First-principles data

Task: estimate the r²SCAN result for Ag1 Al3 Ba2 Ge4 (P-4m2).
Answer: reflectance at 450 nm 53 %, reflectance at 550 nm 52 %, reflectance at 633 nm 52 % and reflectance at 650 nm 52 %

Task: estimate the r²SCAN result for La4Pd12Cu (Im-3m).
Answer: reflectance at 450 nm 49 %, reflectance at 550 nm 49 %, reflectance at 633 nm 45 % and reflectance at 650 nm 45 %

Task: estimate the r²SCAN result for Al1 Ir1 Ti1 (P-62m).
Answer: reflectance at 450 nm 54 %, reflectance at 550 nm 56 %, reflectance at 633 nm 55 % and reflectance at 650 nm 57 %

Task: estimate the r²SCAN result for Au1 Ca2 Pt3 Sn4 (P-4m2).
Answer: reflectance at 450 nm 49 %, reflectance at 550 nm 63 %, reflectance at 633 nm 64 % and reflectance at 650 nm 64 %

Q: What does r²SCAN give for In3 Pd2 Rh1 (P4/mmm)?
A: The reflectance at 450 nm is 39 %, the reflectance at 550 nm is 41 %, the reflectance at 633 nm is 51 % and the reflectance at 650 nm is 53 %.

Q: What does r²SCAN give for Ca1 Cu2 Ga2 Sc1 (P-3m1)?
A: The reflectance at 450 nm is 45 %, the reflectance at 550 nm is 51 %, the reflectance at 633 nm is 52 % and the reflectance at 650 nm is 52 %.

Q: What does r²SCAN give for Ni1 Sn6 Tm2 (Cmmm)?
A: The reflectance at 450 nm is 54 %, the reflectance at 550 nm is 58 %, the reflectance at 633 nm is 62 % and the reflectance at 650 nm is 62 %.

Q: What does r²SCAN give for Au1 Pd1 Zn4 (C2/m)?
A: The reflectance at 450 nm is 56 %, the reflectance at 550 nm is 66 %, the reflectance at 633 nm is 74 % and the reflectance at 650 nm is 74 %.

Task: estimate the r²SCAN result for P1 Pt2 (Cmc2<sub>1</sub>).
Answer: reflectance at 450 nm 48 %, reflectance at 550 nm 53 %, reflectance at 633 nm 55 % and reflectance at 650 nm 56 %

Q: What does r²SCAN give for WCr3 (P4/mmm)?
A: The reflectance at 450 nm is 58 %, the reflectance at 550 nm is 58 %, the reflectance at 633 nm is 59 % and the reflectance at 650 nm is 59 %.

Task: estimate the r²SCAN result for Zr4NbTe4 (I4/m).
Answer: reflectance at 450 nm 38 %, reflectance at 550 nm 44 %, reflectance at 633 nm 51 % and reflectance at 650 nm 52 %

Task: estimate the r²SCAN result for Ge2 Pt1 Si1 Sr1 (I4mm).
Answer: reflectance at 450 nm 45 %, reflectance at 550 nm 46 %, reflectance at 633 nm 53 % and reflectance at 650 nm 54 %